DFT results

Task: estimate the DFT (PBE) result for ScAlN₂ in #156.
Answer: hole conductivity effective mass (directional harmonic mean) 4.657 mₑ

Task: estimate the DFT (PBE) result for YMn₄Sn₈ in #139.
Answer: formation energy 0.05 eV per atom

Q: What does DFT (PBEsol) give for Si₃As₃N in #176 (remark: doubtful: the gap is so narrow that the bands may be inverted)?
A: The average electron effective mass is 0.29 mₑ.

Task: estimate the DFT (PBE) result for Zn₂Si in #227 (remark: doubtful: it includes the strain energy of another functional's geometry).
Answer: formation energy 0.40 eV per atom

Q: What does revPBE give for Pt₂Cu₃Al₅ in #123 (+1.5% biaxial strain in the (001) plane, other dimensions held) (remark: doubtful)?
A: The mean density of states in a window of roughly ±0.2 eV centred on E_F is 0.323 states/eV per atom.

Task: estimate the PET-MAD-S 1.6 (machine-learned potential) result for wurtzite GaP (+4.5% biaxial strain in the (11-20) plane, other dimensions held).
Answer: frequency of the lowest Γ-point optical mode (negative values denote imaginary frequencies) 88.28 cm⁻¹

Task: estimate the DFT (PBE) result for Zr₃WRu₂Si₃ in #38 (-1.5% biaxial strain in the (001) plane).
Answer: volume 16.0 Å^3/atom

Task: estimate the DFT-LDA result for CsRbAgSbCl6 in F-43m (remark: doubtful: it includes the strain energy of another functional's geometry).
Answer: formation energy -1.43 eV per atom

Q: What does PET-OMat-S (machine-learned potential) give for AuCuI₂ in #160?
A: The volume is 31.2 Å^3/atom.

Q: What does DFT (PBE) give for HfW in P4/mmm?
A: The mean density of states in a window of roughly ±0.2 eV centred on E_F is 1.029 states/eV per atom and the avg. Fermi velocity v_F is 4.683 10⁵ m/s.

Task: estimate the PBEsol+U result for MgZnSeTe in #25 (+1.5% biaxial strain in the (001) plane).
Answer: calculated electronic band gap 1.31 eV

Q: What does WC give for Ca3SiSe in P3m1?
A: The calculated lowest direct bandgap is 0.797 eV.

Q: What does r2SCAN meta-GGA give for Sc₅AlN₆ in #155?
A: The volume is 12.9 Å^3/atom.

Task: estimate the PET-OMAD-S (machine-learned potential) result for InB₂N₂P in #44.
Answer: frequency of the lowest Γ-point optical mode (negative values denote imaginary frequencies) 40.76 cm⁻¹

Task: estimate the DFT-LDA result for NbMoS₃Se in #156.
Answer: volume 18.2 Å^3/atom

Q: What does PET-MAD-S 1.6+D3(BJ) (machine-learned potential) give for Cd₄Zn₂S₅Te in #156?
A: The formation energy is -0.82 eV per atom.

Task: estimate the r2SCAN+D4 result for Cs₄Br₃Cl in #229.
Answer: volume 38.7 Å^3/atom

Q: What does r2SCAN meta-GGA give for AgCu2Al in F-43m?
A: The formation energy is -0.05 eV per atom.

Task: estimate the mBJ result for CsLuTi₂O₆ in #38 (at 1.5 GPa).
Answer: hole conductivity effective mass (directional harmonic mean) 1.892 mₑ

Q: What does DFT (PBEsol) give for cubic AgTaO₃ (+1.5% biaxial strain in the (001) plane)?
A: The hole conductivity effective mass (directional harmonic mean) is 1.580 mₑ, the strain energy is 8.223 meV/atom and the ⟨σ_∥⟩ (tension positive) is 7.071 GPa.

Task: estimate the DFT (PBE) result for SnGe₂Si₃N₈ in #6.
Answer: frequency of the lowest Γ-point optical mode (negative values denote imaginary frequencies) 88.16 cm⁻¹, mean electronic dielectric constant ε_∞ 4.987 and long-wavelength refractive index n_∞ averaged over polarisation directions 2.233

Q: What does DFT-LDA give for an isolated sheet of InSe (+2% biaxial strain in its plane)?
A: The frequency of the lowest Γ-point optical mode (negative values denote imaginary frequencies) is 69.49 cm⁻¹.

Task: estimate the LDA+U result for Mg3ZnO4 in Pm-3m (+1.2% uniaxial strain along [111]).
Answer: strain energy 1.178 meV/atom and uniaxial stress (tension positive) 3.935 GPa

Q: What does Tersoff (force field) give for SiGe₇ in #8 (at 1 GPa)?
A: The volume is 22.0 Å^3/atom.